At the PBEsol+D3(BJ) level, the (11-20) surface of CsPbBiCl6 in P312 (11.0 Å film) shows an E_vac − E_VBM of 6.9 eV.

According to HSE06, the Al3As2GaP2 (11-20) surface in P3m1 (5.9 Å film) has an E_vac − E_VBM of 6.0 eV.

At the HSE12s level, the CdPb4S5 (001) surface in Immm (10.3 Å film) shows an E_vac − E_VBM of 4.6 eV.

At the HISS level, the CdMgS2 (100) surface in P-4m2 (6.1 Å film) shows an E_vac − E_VBM of 6.9 eV.